Computed values

crystal, symmetry, case, functional, remark, surface energy γ [J/m2]
Y₂Pt₆Si, #166, "(0001) surface plane, thickness t = 17.3 Å", DFT-r2SCAN, -, 0.99
LaIrGeN, #129, "(1 0 0) surface plane, thickness t = 12.1 Å", r²SCAN+SOC, -, 1.36
BaRhAg₂In₄, #166, "(112̄0) surface plane, thickness t = 6.9 Å", DFT-r2SCAN, -, 0.70
ZrAgAl, P-62m, "(10-10) surface, 17.6 Å film", DFT-PBEsol, -, 1.95
Sc3Zr, P63/mmc, "(0001) surface, 5.1 Å film", DFT-PBEsol, -, 1.34
CoAuIn, #156, "(112̄0) surface plane, thickness t = 6.7 Å", DFT-PBEsol, -, 1.00
NbNi₄P₂, #136, "(0 0 1) surface plane, thickness t = 7.0 Å", DFT-HSE06, doubtful: it includes the strain energy of another functional's geometry, 2.19
AuCu5, P-62m, "(10-10) surface, 3.9 Å film", r²SCAN+SOC, doubtful: it includes the strain energy of another functional's geometry, 1.61